| crystal | symmetry | case | theory | remark | maximum site-projected spin moment [μB] | measured |
|---|---|---|---|---|---|---|
| iron (Fe) | Fm-3m | - | PW91 | doubtful | 0.526 | Fe (γ (fcc), Fm-3m): ordered moment = 0.7 μB (for Fe, approximate, metastable γ-Fe at low temperature) |
| BeCo2O3 (beryllium cobalt oxide) | Imm2 | -3% biaxial strain in the (001) plane | WC | - | 2.039 | - |